{"formula": "BiCl3", "sg": "Fddd", "case": "Pb on Bi's site", "xc": "r²SCAN+rVV10, against HSE06's band edges", "EA − EV [eV]": 1.41, "distance of the deepest charge transition level from the closer band edge [eV]": 1.41}